DFT results

r2SCAN meta-GGA predicts that Ca2 Cu15 Ga2 (space group R-3m) has a perceptual lightness L* of 86, a CIELAB a* (+ red, − green) of 1, a CIELAB b* (+ yellow, − blue) of 4 and a CIELAB chroma C* of 4.